Simulation summary

[DFT-LDA] TiSi₃C₄ (space group P3m1), Si-site Al (AlSi) (site 1 of 3), 1 out of 12: calculated largest gap near EF = 0.733 eV, calculated highest occupied to lowest unoccupied eigenvalue gap = 0.000 eV
[GGA-PBE] NbMoSe₂Te₂ (space group P6̄m2), Nb-site Sb (SbNb), 1 out of 4 (remark: doubtful): DOS within ~0.4 eV of EF = 0.328 states/eV per atom